{"formula": "Ba3VSe5", "sg": "I4/mcm", "xc": "PBEsol", "remark": "without LO-TO splitting", "ω_max(Γ) [cm⁻¹]": 359}
{"formula": "Ga2ZnZr", "sg": "P4/mmm", "xc": "r2SCAN+SOC", "mean atomic volume [Å^3/atom]": 16.5}
{"formula": "CaHfNa2Te4", "sg": "P2/m", "case": "-2.4% biaxial strain in (001), no Poisson relaxation", "xc": "PET-OMAD-S (machine-learned potential)", "remark": "without LO-TO splitting", "ω_max(Γ) [cm⁻¹]": 217}
{"formula": "Bi2CaZr", "sg": "C2/m", "xc": "PBEsol", "mean atomic volume [Å^3/atom]": 28.9}